DFT results

* gas-phase reaction Al(Me-amd)3 → Al(Me-amd)2 + Me-amd, Me-amd: N,N'-dimethylacetamidinato: a collision-limit estimate on PBE0-D3(BJ) (remark: not checked against measurements) upper-bound log10 k(p→∞) at 200 °C, with k in s⁻¹ -28.3, upper-bound log10 k(p→∞) at 300 °C, with k in s⁻¹ -19.8, upper-bound log10 k(p→∞) at 400 °C, with k in s⁻¹ -13.8
* gas-phase reaction [Pb(OH)2]2 → 2 Pb(OH)2: a collision-limit estimate on PBE0-D3(BJ) (remark: not checked against measurements) upper-bound log10 k(p→∞) at 200 °C, with k in s⁻¹ 0.9, upper-bound log10 k(p→∞) at 300 °C, with k in s⁻¹ 4.1, upper-bound log10 k(p→∞) at 400 °C, with k in s⁻¹ 6.2
* gas-phase reaction Hf(NH2)(OMe)3 → Hf(NH2)(OMe)2 + OMe: a collision-limit estimate on r2SCAN-D4//PBE0-D3(BJ) (remark: not checked against measurements) upper-bound log10 k(p→∞) at 200 °C, with k in s⁻¹ -32.0, upper-bound log10 k(p→∞) at 300 °C, with k in s⁻¹ -23.1, upper-bound log10 k(p→∞) at 400 °C, with k in s⁻¹ -16.8
* gas-phase reaction InBr2 → InBr + Br: a collision-limit estimate on r2SCAN-D4//PBE0-D3(BJ) (remark: not checked against measurements) upper-bound log10 k(p→∞) at 200 °C, with k in s⁻¹ -2.8, upper-bound log10 k(p→∞) at 300 °C, with k in s⁻¹ 0.4, upper-bound log10 k(p→∞) at 400 °C, with k in s⁻¹ 2.5